Simulation summary

crystal; space group; functional; remark; largest atomic moment [μB]; magnetisation [T]; size of the spin polarisation at Fermi level [%]; lead of parallel spins over the best other order [meV per magnetic atom]
Ru2TaGe; I4/mmm; DFT-r2SCAN; the magnetic order is undecided; 0.45; 0.18; 84; 0.0